DFT results

Calculations on P on Se's site in free-standing monolayer 2H-WSe2 with rev-vdW-DF2 (remark: not checked against measurements) yield a formation energy when neutral (from black P and solid Se) of 1.40 eV.
Calculations on Si-O bond breaking by H3PO4(aq) plus H3O⁺(aq) in SiO2 modeled as a Si(OSiH3)2(OH)-OSiH3 cluster (3 further explicit waters, etchant at 1 mol/L, its parts already together, an alternative to the lowest path found, associative path) with ωB97M-V/C-PCM//B3LYP-D4 (remark: this method missed its lab check) yield a Gibbs free energy barrier at 25 °C (largest rise from the reactants or any preceding minimum) of 70.6 kJ/mol.
With transition-state theory on RPBE with r²SCAN+rVV10's prefactor, we obtain for an isolated Mo adatom on 1 ML pseudomorphic Ag/Mo(110) (remark: not checked against measurements; the clean slab's structure differs between functionals; the added element's arrangement is assumed) a jump rate per path along the easiest diffusion direction at 25 °C of 2.1e+09 s⁻¹, a jump rate per path along the easiest diffusion direction at 100 °C of 8.1e+09 s⁻¹ and a jump rate per path along the easiest diffusion direction at 250 °C of 3.8e+10 s⁻¹.
With r²SCAN+rVV10, we obtain for Sr-site-substituted SrHfO3 in the perovskite structure (2 Ba per 8 f.u.) (one quasi-random cell, stress-free, space group P21/m) (remark: not checked against measurements) a computed band-gap energy of 4.56 eV.
With ωB97M-V//r²SCAN+rVV10, we obtain for tricarbonyl(1,3-cyclohexadiene)ruthenium adsorbed on hydroxylated monoclinic HfO2(-111), with 2.3 terminal OH and 2.3 bridging OH per nm² (coverage 0.76 per nm², intact) (remark: not checked against measurements) an energy of adsorption, negative when adsorption is favorable of -1.06 eV.
Calculations on 2H-phase MoS2 (P63/mmc) with 1% As-for-S substitution (dopant concentration 3.7×10²⁰ cm⁻³) (bulk layered crystal, periodic array of neutral dopants, at the undoped r2SCAN+rVV10 lattice, no spin-orbit coupling) with TASK on r²SCAN+rVV10 geometries (remark: not checked against measurements) yield a band velocity renormalization v/v_undoped at the Fermi surface (corrected for Brillouin-zone folding) of 0.97, an unfolded-band spectral weight at kF of 91 %, an As contribution to the band at the Fermi level of 2.0 % and a Fermi-surface band character from the original atom on the dopant site, before substitution of 0.3 %.
With transition-state theory on rev-vdW-DF2//r²SCAN+rVV10, we obtain for dimethylbis(methylcyclopentadienyl)hafnium adsorbed on a full inhibitor layer of acetic acid (bound by AcOH + NH2* → C2H3O2* + NH3; 4.3 per nm²) on a-Si3N4 with 4.3 NH2/nm² and 4.3 NH/nm² (1.16 nm² cell) (remark: not checked against measurements; one patch of a glass that a learned potential made; the slab has a lower form; with estimated vibrations) an Arrhenius Ea for molecular desorption at 250 °C of 0.72 eV, a base-10 logarithm of the rate constant for desorption of the intact molecule in s⁻¹ at 150 °C of 9.8, a base-10 logarithm of the rate constant for desorption of the intact molecule in s⁻¹ at 250 °C of 11.4 and a base-10 logarithm of the rate constant for desorption of the intact molecule in s⁻¹ at 350 °C of 12.5.
Calculations on wurtzite GaN with Ca on 8.33% of the cation sites and Hf on 8.33% of the cation sites ((0001) film at +2% biaxial strain, one quasi-random Ga40Ca4Hf4N48 cell, single domain) with r²SCAN+rVV10 (remark: this method missed its lab check) yield a piezoelectric strain coefficient d33,f of a clamped thin film, normal to the film plane of 5.68 pm/V.
With r²SCAN+rVV10, we obtain for iPrOH adsorbed on hydroxylated wurtzite ZnO(10-10), with 3.0 terminal OH, 3.0 bridging OH and 3.0 H2O per nm² (coverage 0.75 per nm², intact) a shortest H···O hydrogen-bond distance in O-H···O, adsorbate as donor of 1.58 Å and a largest change in O–H bond distance upon adsorption of 0.050 Å.
Calculations on the gas-phase reaction ZrCp(OtBu)3 → ZrCp(OH)(OtBu)2 + Me2C=CH2 with transition-state theory on ωB97M-V//PBE0-D3(BJ) (remark: not checked against measurements) yield a log10 of the high-pressure-limit unimolecular rate constant k∞ in s⁻¹ at 200 °C of -15.0, a log10 of the high-pressure-limit unimolecular rate constant k∞ in s⁻¹ at 300 °C of -10.1 and a log10 of the high-pressure-limit unimolecular rate constant k∞ in s⁻¹ at 400 °C of -6.7.
With transition-state theory on optB88-vdW//r²SCAN+rVV10, we obtain for the reaction MoO2Cl2 → MoO2Cl* + Cl* at a full inhibitor layer of butanal (bound by butanal → C4H7O* + ½ H2; 5.6 per nm²) on bare TiN(100) (1.78 nm² cell, gas at 10 Pa) (remark: not checked against measurements; from a constrained structure, not a true saddle; its electronic state is in doubt; the product can fall back, so it assumes a further step that takes 1 s; the top may be a constrained point on the way into the layer; with estimated vibrations) a log10 of net reaction events per site per second at 250 °C, disregarding competing reactions of -6.0, a log10 of net reaction events per site per second at 400 °C, disregarding competing reactions of -7.9 and a log10 of net reaction events per site per second at 550 °C, disregarding competing reactions of -9.0.
With LAK on r²SCAN geometries, we obtain for an O atom (bonded to 2 In and 2 Zn at 2.02 to 2.14 Å) in amorphous In-Zn oxide (In:Zn = 1:2) (defect-free, quenched sample 1) (remark: such values missed their lab check; a learned potential made the glass) a ¹⁷O quadrupole coupling C_Q (eQV_zz/h) of -1.61 MHz.
With ωB97M-V/SMD//B3LYP-D4, we obtain for the first intermediate in the aqueous cleavage of the Si-Si bond of SiH(OH)-Si on an edge of a ten-atom cage cut from silicon and capped with H, as on a (100) face (a cluster model of silicon) by HF2⁻ (3 further explicit waters, etchant at 1 mol/L, associative path; at this point: adduct) a Wiberg index of the scissile Si–Si bond to the leaving group of 0.91, an IAO-derived charge of the silicon center of 0.85 e, an IAO-derived partial atomic charge on the Si being displaced of -0.01 e and a Si-F Wiberg bond order (new bond) of 0.32.
Calculations on H_i in a-In-Ga-Zn-O (In:Ga:Zn = 1:4:1) (charge +1, as a hydroxyl whose O is bonded to Ga at 1.87 Å, In at 2.24 Å, Zn at 2.49 Å, with the next O 2.01 Å from H) with DFT-r2SCAN (remark: a learned potential made the glass; this method's wavenumbers just missed their lab check) yield a harmonic O-H stretching frequency of 3600 cm⁻¹, an O–H bond distance of 0.973 Å and a net atomic charge of H from Bader analysis of 0.61 e.
Calculations on polar orthorhombic (Pca21) HfO2 with Sn on 6.25% of the cation sites ((001) film at +2% biaxial strain, one quasi-random Hf30Sn2O64 cell, single domain, axis 1 the long one and 3 along the polarization as counted from fluorite) with DFT-r2SCAN (remark: not checked against measurements) yield a 33 component of the piezoelectric stress tensor e of -2.37 C/m², a 31 component of the piezoelectric stress tensor e of -4.19 C/m², a 32 component of the piezoelectric stress tensor e of -2.16 C/m², a 15 component of the piezoelectric stress tensor e of -0.78 C/m² and a 24 component of the piezoelectric stress tensor e of 0.32 C/m².
With LAK on r²SCAN geometries, we obtain for an O atom (bonded to 1 In, 1 Ga and 1 Zn at 1.82 to 2.10 Å) in amorphous InGaZnO_x (In/Ga/Zn molar ratio 1/2/1) (defect-free, quenched sample 3) (remark: such values missed their lab check; a learned potential made the glass) a ¹⁷O quadrupole coupling C_Q (eQV_zz/h) of 4.30 MHz.
With PBE0-D3(BJ) on r²SCAN+rVV10 geometries, we obtain for the reaction Si-N + H2 → Si-H + H-N of one molecule with one Si-N bond in amorphous SiOCN with 11% H (modelled as Si40O40N18C10H14) (at one 1.73 Å bond picked for a low transition state, with the attacked Si bonded to 2 O, 1 N and 1 C, and the leaving N to 3 Si at angles of 107° and 135° to the bond) (remark: not checked against measurements; the glass is a bond-switching model) an E(pre-reaction complex) − E(empty glass) − E(free molecule) of -0.15 eV.
Calculations on an isolated neutral Ni–Ge atom pair (lowest electronic state found) with scalar-relativistic r²SCAN yield an ε_HOMO(R = 0.25 Å) of -6.12 eV, an ε_HOMO(R = 0.3 Å) of -5.63 eV, an ε_HOMO(R = 0.35 Å) of -3.44 eV, an ε_HOMO(R = 0.4 Å) of -2.44 eV, an ε_HOMO(R = 0.45 Å) of -2.83 eV and an ε_HOMO(R = 0.5 Å) of -2.62 eV.
With HISS, we obtain for O interstitial in amorphous Ga-Zn-O (Ga:Zn = 1:2) (at a site where it rests at charge 0 as a peroxide ion, with O bonded to Zn at 1.92 Å, Zn at 2.08 Å, and O bonded to Ga at 1.88 Å, Zn at 2.03 Å) (remark: a learned potential made the glass; not checked against measurements, and a related check on crystals missed; a single hole may be bound too weakly; one site in one model; includes a lasting rearrangement of the glass) an E_CBM - E(-1/-2) of 1.90 eV and an E(-1/-2) - E_VBM of 1.55 eV.
Calculations on the reaction 3 Ir(EtCp)(cod)(g) + 5 SiH4(g) → Ir3Si5(s) + 3 cyclo[C(CHCH3)CHCHCHCH](g) + 3 CHCCCH(g) + 6 C2H2(g) + 41/2 H2(g) (cod: 1,5-cyclooctadiene) with RPBE//rev-vdW-DF2 (remark: this method missed its lab check, putting depositions too far uphill) yield an electronic energy of reaction of 23.48 eV, a Gibbs reaction energy at 200 °C, all gases at 1 bar each of 2.71 eV, a Gibbs reaction energy at 300 °C, all gases at 1 bar each of -0.88 eV and a Gibbs reaction energy at 400 °C, all gases at 1 bar each of -4.54 eV.
With scalar-relativistic r²SCAN, we obtain for an isolated neutral Li–Te atom pair (lowest electronic state found, head-on collision, by centre-of-mass energy) (remark: not checked against measurements) a closest-approach distance at 1 eV of 1.712 Å, a closest-approach distance at 3 eV of 1.579 Å, a closest-approach distance at 10 eV of 1.331 Å, a closest-approach distance at 30 eV of 1.045 Å, a closest-approach distance at 100 eV of 0.766 Å and a closest-approach distance at 300 eV of 0.542 Å.
With rev-vdW-DF2//r²SCAN+rVV10, we obtain for the reaction TaCl5 → TaCl4* + Cl* on bare Ru(0001) (1.01 nm² cell) (remark: r2SCAN+rVV10 missed its lab check on barriers) a transition-state energy relative to the adsorbed state of 0.13 eV and an energy of the transition state with respect to the separated reactants of -3.35 eV.
With r²SCAN ΔSCF, we obtain for C_O-N_O in alpha-quartz SiO2 (charge +1, atom: C with 1 N at 1.33 Å and 2 Si at 1.94 to 1.96 Å, part of the defect) (remark: such values missed their lab check) an initial-state C 1s binding-energy shift with respect to the C_Si defect with charge 0 of -3.35 eV.
Calculations on the reaction Zn (adatom) + Ga (top layer) → Zn (top layer) + Ga (adatom) (an adatom's exchange into the top layer) on bare GaP(110) (1.25 nm² cell) with ωB97M-V//r²SCAN+rVV10 (remark: not checked against measurements) yield a ΔE_rxn of 0.11 eV and a reaction energy into the product at the optimal site identified of -0.23 eV.